{"compound": "NH2/NH-terminated β-Si3N4(10-10) with 4.5 NH2 nm⁻² and 4.5 NH nm⁻²", "system": "surface Si atom (bonded to 3 N, and to O of the adsorbate; 1.8 Å below the adsorbate-free surface's top heavy atom) beside reacted atomic O (turned into H2NO (with NH2 from the slab, on Si)), coverage 0.76 per nm²", "method": "r2SCAN+rVV10", "remark": "other products may be lower", "shortest bond length Si-N [Å]": 1.71, "longest bond length Si-N [Å]": 1.72, "bond length Si-O (to the adsorbate) [Å]": 1.67}